Simulation summary

Ge4Mg3O18TeZn4 (P3, trigonal) by PBEsol => binding energy of a hydrogen-like donor 26.14 meV, orbital radius of a hydrogen-like donor 20.6 Å, static permittivity that screens a point charge 13.3